First-principles data

- AsLaRh in I41md: PET-OMat-S (machine-learned potential) (remark: without LO-TO splitting) highest Γ-point phonon frequency 233 cm-1
- CNNbTa in Pmm2: DFT-PBEsol (remark: without LO-TO splitting) highest Γ-point phonon frequency 633 cm-1
- Al2AsB2P3 in P3m1: BEEF-vdW (remark: without LO-TO splitting) highest Γ-point phonon frequency 712 cm-1
- HgS6Te2Zn7 in P3m1, +2% equibiaxial strain in (0001): DFT-PBEsol (remark: without LO-TO splitting) highest Γ-point phonon frequency 328 cm-1